Simulation summary

When the (110) surface plane of MnCo2Ga8 (Cmmm) (6.4 Å thin film) is calculated with PBEsol, the magnetic moment per atom is 0.23 Bohr magnetons per atom. When the (010) surface plane of Ag2PdF4 (P21/c) (13.1 Å thin film) is calculated with HSE06, the calculated Eg^dir is 3.123 eV. When SrNi4Ga2 (I4/mcm) is calculated with r2SCAN, the average DOS within approximately ±0.4 eV of the Fermi level is 0.781 states/eV per atom. We ran MS0 on a sheet of HfNbSnS6 (P312) (1 layer) (remark: doubtful: it includes the strain energy of another functional's geometry) and found that its E_f is -0.97 eV per atom. When the (001) surface plane of TiTa2Nb6 (C2/m) (5.0 Å thin film) is calculated with HSE06 (remark: doubtful: it includes the strain energy of another functional's geometry), the surface energy σ is 2.69 J/m2. When a neutral Cu-on-In antisite in Au4Cu3In (C2/m) (32-atom cell, from the pure elements) is calculated with PBEsol (remark: doubtful: it relaxed to a cell whose proportions differ from the given one's by over 8%), the E_form is 0.46 eV. We ran r2SCAN on Ba2CuGe2O7 (P-421m) and found that its highest spin magnetic moment among all atomic sites is 0.694 μ_B. When Zr at the Ti position (site 2 of 2) in Ti4TaV3C4 (R3m) (1/8 substitution) is calculated with r2SCAN, the ΔE_sub is 0.36 eV. We ran HSE06 on a neutral F monovacancy in BiCrF6 (R-3) (cell size N_atoms = 32) and found that its calculated largest spacing between adjacent energy levels near the Fermi level is 2.505 eV, its calculated gap between the highest occupied and lowest unoccupied levels is 2.505 eV, its total spin magnetic moment of the cell is 13 μ_B and its highest spin magnetic moment among all atomic sites is 3.634 μ_B. We ran PET-OMAD-S (machine-learned potential) on Ag6SiGeTe8 (Pm) and found that its polycrystalline transverse sound velocity is 1.252 km s⁻¹ and its Debye temperature (elastic) is 136.1 K. We ran MS0 on Te at the P position in a sheet of LiAlP2S6 (1/8 substitution) (remark: doubtful: it includes the strain energy of another functional's geometry) and found that its ΔE_sub is 3.28 eV. When the neutral Ga self-interstitial in Hf2In4Ga (P4/mbm) (cell size N_atoms = 28) is calculated with r2SCAN-L, the reflectance R at λ = 589 nm is 58.21 %, the k at 589 nm is 3.651, the refractive index at a wavelength of 193 nm is 0.768 and the k at 193 nm is 2.516. When Al2BNAsP (Cm) is calculated with HSE06, the mean nearest-neighbour (NN) separation for arsenic is 2.120 Å. When Se at the S position (site 1 of 2) in 4Hb-tantalum disulfide (1/24 substitution) is calculated with r2SCAN, the average DOS within approximately ±0.4 eV of the Fermi level is 0.504 states/eV per atom. We ran r2SCAN+D3(BJ) on a neutral Ga monovacancy (site 6 of 7) in Ga7P4As3 (Cm) (42-atom cell, chemical potentials of the pure elements) (remark: doubtful: it includes the strain energy of another functional's geometry) and found that its E_form is 4.60 eV. When Co at the Ru position in ScRuAl5 (P4/mmm) (1/4 substitution) is calculated with PBEsol (remark: doubtful), the ΔE_sub is 0.10 eV.